a bilayer of boron phosphide on WSSe (Se-W-S from the bottom) in AbA Ab stacking, sites lettered from the bottom, anions in capitals, strained to a common lattice by LDA (remark: not checked against measurements) => energy relative to AbA Bc stacking 41.38 meV per unit cell, interlayer spacing between the facing atomic planes 3.526 Å, electrostatic potential step (vacuum above minus below) -640.9 mV